Simulation summary

| Compound | Space group | Case | Method | Ionization potential [eV] |
|---|---|---|---|---|
| orthorhombic WMoSe4 | #51 | two-dimensional structure, layer count 1 | PBE+D3(BJ) | 5.2 |